{"compound": "N dangling bond (backed by three Ga) with O in place of the N near the interface of SiO2 on the polar faces of Al0.25Ga0.75N", "system": "1.1 Å from the SiO2/N-face Al0.25Ga0.75N(000-1) interface (interface 2), on the Al0.25Ga0.75N side", "method": "HISS", "remark": "one site in one model; not checked against measurements", "passivation reaction energy (negative if exothermic) exchanging atoms with O2 molecules and N2 molecules (Fermi level at mid-gap of Al0.25Ga0.75N) [eV]": -4.44}
{"compound": "an N dangling bond (backed by two Si) with O in place of the N near the interface of Si4O5N2 on Si(001)", "system": "3.7 Å into the amorphous Si4O5N2 from interface 2", "method": "HISS", "remark": "one site in one model; not checked against measurements", "passivation reaction energy (negative if exothermic) exchanging atoms with O2 molecules and N2 molecules (Fermi level at mid-gap of Si) [eV]": -4.91}